With DFT (r2SCAN), we obtain for Sn substituting for Zr (8-fold site) in Zr5Ge3 [P63/mcm] (1 in 20) an electronic density of states near the Fermi level (within about 0.4 eV) of 0.520 states/eV per atom.
With SOGGA, we obtain for orthorhombic Hf11ZrFe2Ni2 [Amm2, no. 38] an electronic density of states near the Fermi level (within about 0.4 eV) of 1.025 states/eV per atom.
With DFT (PBEsol), we obtain for a Zr dopant on a W site in cubic NbWMn4 [F-43m, no. 216] (1-in-4 replacement) an electronic density of states near the Fermi level (within about 0.4 eV) of 1.437 states/eV per atom, a spin polarization P close to the Fermi level of 1.07 % and a highest spin magnetic moment among all atomic sites of 0.292 μB.
Calculations on a Mo dopant on a Nb site in cubic NbNi5 [F-43m, no. 216] (1-in-4 replacement) with DFT (PBEsol) yield an electronic density of states near the Fermi level (within about 0.4 eV) of 0.918 states/eV per atom.
With r²SCAN+SOC, we obtain for La substituting for Y in Y2RuAgC [P4/mmm] (1 in 12) an electronic density of states near the Fermi level (within about 0.4 eV) of 0.436 states/eV per atom.
Calculations on S substituting for Te in PdTeI [P42/mmc] (1 in 8) with DFT (PBEsol) (remark: doubtful) yield an electronic density of states near the Fermi level (within about 0.4 eV) of 0.464 states/eV per atom.
Calculations on a neutral Mg vacancy (next to 8 Mg, 2 Sr and 2 Zn) in SrMg4Zn [Pmma] (24-atom cell) with rev-vdW-DF2 yield an electronic density of states near the Fermi level (within about 0.4 eV) of 0.516 states/eV per atom.
With TM, we obtain for a Re dopant on a vanadium site in B2 VRu [Pm-3m, no. 221] (1-in-16 replacement) an electronic density of states near the Fermi level (within about 0.4 eV) of 1.252 states/eV per atom.
With r²SCAN+rVV10, we obtain for a Ru dopant on a Fe site in orthorhombic SrFe2In3 [Cmcm, no. 63] (1-in-8 replacement) (remark: not the ground state) an electronic density of states near the Fermi level (within about 0.4 eV) of 0.534 states/eV per atom, a spin polarization P close to the Fermi level of -27.18 %, a M_tot per cell of 18.51 μB and a highest spin magnetic moment among all atomic sites of 2.881 μB.
With DFT (r2SCAN), we obtain for neutral antisite Ti on the In sublattice in Heusler TiCu2In [Fm-3m, no. 225] (32-atom simulation cell) an electronic density of states near the Fermi level (within about 0.4 eV) of 0.559 states/eV per atom.
With DFT-LDA, we obtain for a Zn dopant on a Ga site in rhombohedral Sc4Rh2Ga [R-3m, no. 166] (1-in-4 replacement) an electronic density of states near the Fermi level (within about 0.4 eV) of 0.719 states/eV per atom.
Calculations on an Al dopant on a Sn site in cubic La6Sn2NO [Fm-3m, no. 225] (1-in-8 replacement) with vdW-DF3-opt2 yield an electronic density of states near the Fermi level (within about 0.4 eV) of 0.728 states/eV per atom.
With DFT (PBEsol), we obtain for a neutral Pt-on-Ir antisite (next to 10 Ir and 2 Pt) in Ir7Pt [Fm-3m] (32-atom cell) an electronic density of states near the Fermi level (within about 0.4 eV) of 1.069 states/eV per atom.
With rev-vdW-DF2, we obtain for a Si dopant on a C site in rhombohedral Ni3C [R-3c, no. 167] (1-in-8 replacement) an electronic density of states near the Fermi level (within about 0.4 eV) of 0.611 states/eV per atom.
Calculations on Mo substituting for Zr in ZrPd5As [P4/mmm] (1 in 4) with DFT (r2SCAN) yield an electronic density of states near the Fermi level (within about 0.4 eV) of 0.413 states/eV per atom, a spin polarization P close to the Fermi level of 15.69 %, a M_tot per cell of 2.609 μB and a highest spin magnetic moment among all atomic sites of 1.972 μB.
Calculations on a Zn dopant on a Ca site in rhombohedral CaCrF6 [R-3, no. 148] (1-in-4 replacement) with DFT (PBEsol) yield an electronic density of states near the Fermi level (within about 0.4 eV) of 0.512 states/eV per atom, a spin polarization P close to the Fermi level of 100 %, a M_tot per cell of 8 μB and a highest spin magnetic moment among all atomic sites of 1.700 μB.